Calculated properties

When a single C adatom on W(100) is calculated with r²SCAN+rVV10 (remark: this method missed its lab check on barriers; the slab's magnetism may be an artefact), the adatom migration barrier for hopping in the most favourable direction is 1.864 eV and the activation energy for adatom hopping in the second easiest direction is 1.947 eV.

When one Ni adatom on pseudomorphic 2 ML Ni/Cu(111) is calculated with r²SCAN+rVV10 (remark: not checked against measurements; the added element's arrangement is assumed), the adatom migration barrier for hopping in the most favourable direction is 0.087 eV.

We ran r²SCAN+rVV10 on a single Co adatom on Ru(0001) (remark: this method missed its lab check on barriers) and found that its adatom migration barrier for hopping in the most favourable direction is 0.190 eV.

We ran PBEsol on an isolated Cu atom adsorbed on Ta(110) covered by two pseudomorphic Nb overlayers (remark: not checked against measurements; the added element's arrangement is assumed) and found that its adatom migration barrier for hopping in the most favourable direction is 0.283 eV.

We ran r²SCAN+rVV10 on a single Rh adatom on Mo(110), with half a layer of O in threefold hollows (2×1) (remark: this method missed its lab check on barriers; the adatom is metastable, as it's lower once it enters or rearranges the surface) and found that its adatom migration barrier for hopping in the most favourable direction is 0.890 eV.